Simulation summary

* GeCOF6 [P1]: BSE on r²SCAN linear dichroism of the C K edge 28.10 Mb, depth of the C K edge's first peak under the conduction band by the Bethe-Salpeter equation 7.5 eV